Q: What does r2SCAN give for Sr<sub>3</sub>Pt<sub>2</sub>Sn<sub>3</sub> in Cmcm, orthorhombic?
A: The average Bader charge of Sr is 1.36 e, the average Bader charge of Pt is -1.53 e and the average Bader charge of Sn is -0.34 e.

Q: What does r2SCAN+rVV10 give for Tl<sub>3</sub>PaSe<sub>4</sub> in Cmmm, orthorhombic?
A: The average Bader charge of Tl is 0.55 e, the average Bader charge of Pa is 2.11 e and the average Bader charge of Se is -0.94 e.

Q: What does r2SCAN give for LaPt2B in P6222?
A: The average Bader charge of La is 1.68 e, the average Bader charge of Pt is -0.94 e and the average Bader charge of B is 0.21 e.

Task: estimate the r2SCAN result for La<sub>2</sub>AuZn<sub>5</sub> in Cmcm, orthorhombic.
Answer: average Bader charge of La 1.50 e, average Bader charge of Au -1.38 e and average Bader charge of Zn -0.32 e

Task: estimate the r2SCAN result for Y<sub>3</sub>RhPt<sub>2</sub>Zn<sub>2</sub>In in Amm2, orthorhombic.
Answer: average Bader charge of Y 1.73 e, average Bader charge of Rh -1.30 e, average Bader charge of Pt -1.87 e, average Bader charge of Zn -0.09 e and average Bader charge of In 0.04 e

Task: estimate the r2SCAN result for Cu<sub>4</sub>AuZn<sub>8</sub> in I4/mmm, tetragonal.
Answer: average Bader charge of Cu -0.22 e, average Bader charge of Au -0.45 e and average Bader charge of Zn 0.17 e

Q: What does r2SCAN give for CaBe2Ge2-type UCo<sub>2</sub>P<sub>2</sub>?
A: The average Bader charge of U is 1.64 e, the average Bader charge of Co is -0.07 e and the average Bader charge of P is -0.74 e.

Task: estimate the r2SCAN result for Ca<sub>2</sub>ZnAl in P4/mmm, tetragonal.
Answer: average Bader charge of Ca 1.28 e, average Bader charge of Zn -1.10 e and average Bader charge of Al -1.47 e

Task: estimate the r2SCAN result for Ti2RhC in R-3m.
Answer: average Bader charge of Ti 1.56 e, average Bader charge of Rh -1.17 e and average Bader charge of C -1.95 e

Task: estimate the r2SCAN result for Ho<sub>3</sub>In<sub>5</sub> in Cmcm, orthorhombic.
Answer: average Bader charge of Ho 1.40 e and average Bader charge of In -0.84 e

Task: estimate the r2SCAN+rVV10 result for PdTh2Se4 in Fdd2.
Answer: average Bader charge of Pd -0.26 e, average Bader charge of Th 2.20 e and average Bader charge of Se -1.04 e

Q: What does r2SCAN+rVV10 give for La8Bi3Te4Se in R-3m?
A: The average Bader charge of La is 1.53 e, the average Bader charge of Bi is -1.64 e, the average Bader charge of Te is -1.44 e and the average Bader charge of Se is -1.53 e.

Q: What does r2SCAN give for Mo<sub>2</sub>Mn<sub>3</sub>Fe in P6<sub>3</sub>/mmc, hexagonal?
A: The average Bader charge of Mo is 0.26 e, the average Bader charge of Mn is -0.04 e and the average Bader charge of Fe is -0.38 e.

Task: estimate the r2SCAN+rVV10 result for MgPu<sub>2</sub>Cl<sub>6</sub> in C2/m, monoclinic.
Answer: average Bader charge of Mg 1.74 e, average Bader charge of Pu 1.47 e and average Bader charge of Cl -0.78 e

Task: estimate the r2SCAN result for Y2Ru5GeSi2 in P4/mbm.
Answer: average Bader charge of Y 1.66 e, average Bader charge of Ru -0.86 e, average Bader charge of Ge 0.03 e and average Bader charge of Si 0.48 e

Q: What does r2SCAN give for WPt<sub>9</sub>Al<sub>2</sub> in P4/mmm, tetragonal?
A: The average Bader charge of W is 1.44 e, the average Bader charge of Pt is -0.63 e and the average Bader charge of Al is 2.11 e.

Task: estimate the r2SCAN result for LiEu<sub>2</sub>IrO<sub>6</sub> in P2<sub>1</sub>/c, monoclinic.
Answer: average Bader charge of Li 0.91 e, average Bader charge of Eu 2.01 e, average Bader charge of Ir 2.08 e and average Bader charge of O -1.17 e

Task: estimate the r2SCAN+U result for Cs₂UI₂Br₄ in I4/mmm, No. 139.
Answer: average Bader charge of Cs 0.87 e, average Bader charge of U 2.18 e, average Bader charge of I -0.65 e and average Bader charge of Br -0.66 e

Q: What does r2SCAN give for TlCeF<sub>5</sub> in Immm, orthorhombic?
A: The average Bader charge of Tl is 0.93 e, the average Bader charge of Ce is 2.64 e and the average Bader charge of F is -0.71 e.

Task: estimate the r2SCAN result for Er<sub>4</sub>Ir<sub>7</sub>Ge<sub>6</sub> in Im-3m, cubic.
Answer: average Bader charge of Er 1.73 e, average Bader charge of Ir -0.98 e and average Bader charge of Ge -0.01 e

Q: What does r2SCAN+rVV10 give for Rb<sub>4</sub>CePu<sub>3</sub>S<sub>8</sub> in R-3m, rhombohedral?
A: The average Bader charge of Rb is 0.80 e, the average Bader charge of Ce is 1.87 e, the average Bader charge of Pu is 1.83 e and the average Bader charge of S is -1.32 e.

Task: estimate the r2SCAN result for Ti<sub>4</sub>Rh<sub>7</sub>Ge<sub>6</sub> in Im-3m, cubic.
Answer: average Bader charge of Ti 1.53 e, average Bader charge of Rh -0.81 e and average Bader charge of Ge -0.08 e

Q: What does r2SCAN give for CrRh<sub>4</sub>ZnGa<sub>2</sub> in P4/mmm, tetragonal?
A: The average Bader charge of Cr is 1.00 e, the average Bader charge of Rh is -0.66 e, the average Bader charge of Zn is 0.50 e and the average Bader charge of Ga is 0.58 e.

Q: What does r2SCAN give for EuIrGe<sub>3</sub> in I4mm, tetragonal?
A: The average Bader charge of Eu is 1.41 e, the average Bader charge of Ir is -1.22 e and the average Bader charge of Ge is -0.06 e.